We ran TASK on interstitial hydrogen near the interface between HfO2 and Ge(001) (1.2 Å into the Ge from interface 2, the lower (001) face of Ge against HfO2, bonded to 1 O at charge +1, bonded to 1 O at charge -1) (remark: one site in one model; a metastable level in HSE06; includes a wider rearrangement of the stack; its depth differs with its charge; the same calculation in HSE06 missed its lab check) and found that its trap energy E_T − E_V for the +1/0 transition, referenced to the Ge valence band is 0.56 eV.
We ran HSE06 on interstitial hydrogen near the interface between GeO2 and Ge(111) (amorphous GeO2 layer, 2.2 Å away from interface 1, bonded to 1 oxygen atom(s) when the charge is +1 and 1 when it is -1) (remark: one site in one model; one charge is only metastable; the H stays a proton, with its electrons on the stack's own atoms; this method missed its lab check) and found that its trap energy E_T − E_V for the +1/0 transition, referenced to the Ge valence band is 0.78 eV, its (+1/0) charge transition level below the CBM of Ge is -0.11 eV, its +1/0 trap level above the valence band edge of amorphous GeO2 is 4.14 eV and its E_c − E(+1/0), amorphous GeO2 is 1.04 eV.